First-principles data

crystal, symmetry, theory, result
NaCr(CO3)(PO4), P21, r2SCAN+U, shortest C–O bond length 1.22 Å; shortest P–O bond length 1.53 Å; shortest Cr–O bond length 1.82 Å; shortest Na–O bond length 2.29 Å
tetragonal K₈CaSe₆, I4̄2m, r2SCAN+rVV10, dNN(Se–Se) 2.81 Å; shortest Ca–Se bond length 2.91 Å; shortest K–Se bond length 3.29 Å
triclinic (C₁₀H₁₀N₂)(C₄O₄), P1̄, r2SCAN+rVV10, shortest C–H bond length 1.08 Å; shortest H–N bond length 1.09 Å; dNN(C–C) 1.21 Å; shortest C–O bond length 1.25 Å
tetragonal TiVGe, I4/mmm, r2SCAN, dNN(V–V) 2.54 Å; shortest Ti–Ge bond length 2.61 Å
trigonal KHgScBr₆, P3̄1c, r2SCAN+rVV10, shortest Sc–Br bond length 2.66 Å; shortest Hg–Br bond length 2.81 Å; shortest K–Br bond length 3.22 Å
LaIn, Pmma, r2SCAN, dNN(In–In) 3.29 Å; shortest La–In bond length 3.40 Å
tetragonal SrPdAl₃, I4mm, r2SCAN, shortest Pd–Al bond length 2.54 Å; shortest Sr–Al bond length 3.28 Å
BaGeF4, P4/nmm, r2SCAN+rVV10, shortest Ge–F bond length 1.87 Å; shortest Ba–F bond length 2.61 Å
triclinic C₁₇H₁₄BrFO₂S, P1̄, r2SCAN+rVV10, shortest C–H bond length 1.08 Å; shortest C–F bond length 1.36 Å; shortest C–O bond length 1.36 Å; dNN(C–C) 1.37 Å; shortest O–S bond length 1.50 Å; shortest C–Br bond length 1.91 Å
C10H14CrN2NaO8, C2/c, r2SCAN+rVV10, shortest C–H bond length 1.09 Å; shortest C–O bond length 1.23 Å; shortest C–N bond length 1.48 Å; shortest Cr–O bond length 1.95 Å; shortest Na–O bond length 2.47 Å
Heusler Ni₂HfGa, -, r2SCAN, shortest Ni–Ga bond length 2.61 Å; shortest Ni–Hf bond length 2.61 Å
monoclinic C₁₂H₂₀Cl₂N₂O₂Pd, P2₁, r2SCAN+rVV10, shortest H–C bond length 1.09 Å; shortest N–C bond length 1.29 Å; shortest C–O bond length 1.31 Å; shortest N–Pd bond length 2.01 Å; shortest Pd–Cl bond length 2.29 Å
orthorhombic Sr₃Ga₁₁, Immm, r2SCAN, dNN(Ga–Ga) 2.62 Å; shortest Sr–Ga bond length 3.24 Å
hexagonal Sc₆FeAs₂, P6̄2m, r2SCAN, shortest Sc–Fe bond length 2.64 Å; shortest Sc–As bond length 2.82 Å
rhombohedral BaPd₂Au, R3̄m, r2SCAN, shortest Pd–Au bond length 2.72 Å; shortest Ba–Pd bond length 2.97 Å
tetragonal Cr₃GeN, P4̄2₁m, r2SCAN, shortest Cr–N bond length 2.01 Å; shortest Cr–Ge bond length 2.58 Å
orthorhombic Y₂SnGe₂, Cmmm, r2SCAN, dNN(Ge–Ge) 2.55 Å; shortest Sn–Ge bond length 2.84 Å; shortest Y–Ge bond length 2.97 Å
UCrP, P21/m, r2SCAN, shortest Cr–P bond length 2.42 Å; dNN(U–U) 2.54 Å
rhombohedral LiNbBr₆, R3̄, r2SCAN+rVV10, shortest Nb–Br bond length 2.53 Å; shortest Li–Br bond length 2.72 Å
tetragonal Ti₂Mn₂RhIrSi₂, P4̄m2, r2SCAN, shortest Ti–Mn bond length 2.53 Å; shortest Ti–Rh bond length 2.53 Å; shortest Ir–Si bond length 2.54 Å; shortest Mn–Si bond length 2.54 Å
orthorhombic FeCoNi₂, Cmmm, r2SCAN, shortest Fe–Co bond length 2.47 Å; dNN(Ni–Ni) 2.47 Å
cubic Mg₂NiIr, Fm3̄m, r2SCAN, shortest Mg–Ir bond length 2.64 Å; shortest Mg–Ni bond length 2.64 Å
monoclinic C₁₀H₁₀N₄O, Cc, r2SCAN+rVV10, shortest H–N bond length 1.01 Å; shortest C–H bond length 1.08 Å; shortest O–N bond length 1.28 Å; shortest C–N bond length 1.30 Å; dNN(C–C) 1.39 Å
C14H10O5, C2/c, r2SCAN+rVV10, shortest H–O bond length 1.02 Å; shortest C–H bond length 1.08 Å; shortest C–O bond length 1.24 Å; dNN(C–C) 1.38 Å
cubic La₄Sb₃, I4̄3d, r2SCAN+rVV10, shortest La–Sb bond length 3.22 Å
Sr2Ir2Ga2B, C2/m, r2SCAN, shortest Ir–B bond length 1.93 Å; shortest Ir–Ga bond length 2.48 Å; shortest Sr–B bond length 2.94 Å
triclinic C₁₂H₁₄Cu₃I₃N₄S, P1̄, r2SCAN+rVV10, shortest C–H bond length 1.09 Å; shortest C–N bond length 1.33 Å; shortest C–S bond length 1.81 Å; shortest Cu–N bond length 2.00 Å; shortest Cu–I bond length 2.51 Å
monoclinic ordered Cs₀.₄Na₀.₆Br, C2/m, r2SCAN+rVV10, shortest Na–Br bond length 2.85 Å; shortest Cs–Br bond length 3.53 Å
monoclinic Cd₃In₂Cl₈, C2/m, r2SCAN+rVV10, shortest Cd–Cl bond length 2.60 Å; shortest In–Cl bond length 2.99 Å
Mn3SnBr8, R-3m, r2SCAN+U+rVV10, shortest Mn–Br bond length 2.71 Å; shortest Sn–Br bond length 2.92 Å
Sc3Mn2Ga9, Immm, r2SCAN, dNN(Ga–Ga) 2.47 Å; shortest Mn–Ga bond length 2.59 Å; shortest Sc–Ga bond length 2.95 Å
monoclinic KCuVCl₅, C2/c, r2SCAN+U, shortest Cu–Cl bond length 2.29 Å; shortest V–Cl bond length 2.39 Å; shortest K–Cl bond length 3.06 Å